formula  system  functional  remark  result
CH$_3$NC(CH$_3$)NCH$_2$(ads) → CH$_3$NC(CH$_3$)NCH(ads) + H(ads) on the Ru(10$\bar{1}$5) surface  -  r²SCAN+rVV10//rev-vdW-DF2  not checked against measurements  reaction energy (each species adsorbed separately) -0.10 eV
first transition state in the aqueous cleavage of the Y-O bond of YF2(H2O)-OY(OH)2(H2O) (a cluster model of Y2O3) by H2O2 (keeping its O-O bond)  3 further explicit waters, etchant at 1 mol/L, a path on which the metal first binds the new group; at this point: Y-O forms and H transfer  B3LYP-D4/C-PCM  -  Y-O distance (bond to the leaving group) 2.301 Å; magnitude of the imaginary frequency 76 cm-1; Y-O distance (forming bond) 3.372 Å; angle between the forming bond and the bond to the leaving group 66 degrees